Within r²SCAN, double perovskite ScBa2SbO6 is found to have a barium 5p occupation number per atom of 5.9, an occupied Ba 5p band center relative to the valence band maximum of -10.25 eV, a scandium 3d occupation number per atom of 1.3, an occupied Sc 3d band center relative to the valence band maximum of -2.50 eV, an antimony 5s occupation number per atom of 0.7 and an occupied Sb 5s band center relative to the valence band maximum of -7.52 eV.

TiW intermetallic (Cmmm, #65) was studied in r²SCAN, where its titanium 3d occupation number per atom equals 2.9, its barycentre of the filled part of the Ti 3d band referenced to the Fermi energy equals -1.46 eV, its tungsten 5d occupation number per atom equals 5.1 and its barycentre of the filled part of the W 5d band referenced to the Fermi energy equals -2.13 eV.

Within r²SCAN, the aluminum ruthenium fluoride AlRuF6 (R-3, #148) is found to have an aluminum 3p occupation number per atom of 0.5, an occupied Al 3p band center relative to the valence band maximum of -6.99 eV, a ruthenium 4d occupation number per atom of 6.0, an occupied Ru 4d band center relative to the valence band maximum of -2.19 eV, a fluorine 2p occupation number per atom of 5.6 and an occupied F 2p band center relative to the valence band maximum of -5.53 eV.

the chromium iridium oxide CrIrO4 (Cmmm, #65) was studied in r2SCAN+U, where its chromium 3d occupation number per atom equals 4.0, its barycentre of the filled part of the Cr 3d band referenced to the Fermi energy equals -2.90 eV, its iridium 5d occupation number per atom equals 6.5, its barycentre of the filled part of the Ir 5d band referenced to the Fermi energy equals -3.87 eV, its oxygen 2p occupation number per atom equals 4.9 and its barycentre of the filled part of the O 2p band referenced to the Fermi energy equals -4.46 eV.